dissociation of adsorbed CH₃ into adsorbed CH₂ and an adsorbed H atom on Ni-terminated δ-Ni₂Si(100) (axes b < a < c) by RPBE//rev-vdW-DF2 (remark: the saddle has no imaginary mode on a rigid slab) => reaction barrier measured from the adsorbed reactant 0.78 eV
gas-phase reaction Ni(CH2CHCH2)2 → Ni + CH2CHCH2CH2CHCH2 by optB88-vdW//PBE0-D3(BJ) (remark: the same calculation in ωB97M-V missed its lab check on main-group barriers; the saddle lies below the separated products; the products need a change of spin) => activation enthalpy at 298 K (one step) 120.8 kJ/mol